We ran r²SCAN on lead incorporated on the aluminum sublattice (Pb_Al) in Ti₅Al₂C₃ MAX phase (25% Pb) and found that its electronic density of states near the Fermi level (within about 0.4 eV) is 0.327 states/eV per atom.
We ran rev-vdW-DF2 on a 2D sheet of LiSbO₂ (space group P4mm) (1 layer) (remark: doubtful) and found that its electron affinity χ is 3.45 eV.
We ran GGA-PBEsol on NaLiY2S4 (space group C2/m) and found that its bulk modulus K is 50 GPa.
When the (010) surface of HfTa₃ (space group Cmmm) (9.5 Å film) is calculated with GGA-PBE, the electronic density of states near the Fermi level (within about 0.2 eV) is 1.545 states/eV per atom.
When N substituting for O (site 2 of 4) in Ba2SrZr2SnO9 (space group Cmmm) (1 in 18) is calculated with GGA-PBE, the net spin magnetisation per cell is 1 μB and the largest local magnetic moment (spin contribution) is 0.584 μB.
We ran r²SCAN on PdTeSe (space group P2₁3) and found that its crystal density is 7.675 g/cc, its mean nearest-neighbor separation is 2.632 angstrom, its unit cell dimension a is 6.470 angstrom, its average distance between Te and its 4 nearest neighbours is 2.697 angstrom and its average distance between Se and its 4 nearest neighbours is 2.660 angstrom.
When Hf₃CN₂ (space group I4/mmm) is calculated with r²SCAN, the calculated band gap is 0.00 eV.
We ran GGA-PBEsol on WN (space group P6₃/mmc) and found that its unit cell dimension a is 2.832 angstrom and its c-axis lattice parameter is 11.49 angstrom.
We ran MACE-MPA-0 (machine-learned potential) on Ag₂HgSiTe₄ (space group I-42m) and found that its arithmetic mean of the Voigt and Reuss shear moduli is 11.86 GPa, its VRH-averaged elastic modulus E is 32.00 GPa, its C11 is 47.07 GPa, its C12 is 30.09 GPa, its C13 is 30.44 GPa and its C33 is 43.14 GPa.
We ran LDA on the (100) surface of zhangpeishanite (BaFCl) (4.4 Å film) and found that its ionisation energy is 7.60 eV.
We ran HSEsol on zircon-type ScAsO4 (space group I41/amd) and found that its calculated band gap is 5.52 eV.
We ran GGA-PBE on the (100) surface of PdPtGe2 (space group Pmn21) (5.5 Å film) and found that its vacuum work function is 4.54 eV.